First-principles data

At the r2SCAN level, an O atom (bonded to 2 Ga and 1 Zn; 2.88 Å from the defect) at interstitial H (charge -1; as H on metal; nearest metals In at 2.1 Å, In at 2.1 Å, Zn at 2.7 Å, Ga at 2.7 Å and In at 2.7 Å) in amorphous InGaZnO<sub>4</sub> (remark: such values missed their lab check; a learned potential made the glass; usually not the lowest form at this charge) shows a ¹⁷O quadrupole coupling C_Q (eQV_zz/h) of 3.79 MHz and a η<sub>Q</sub> of 0.22.